At the DFT-PBEsol level, a neutral missing Y atom in Y2AgAl8 (P4/mmm) (33-site supercell) shows a density of states within about 0.4 eV of the Fermi level of 0.332 states/eV per atom.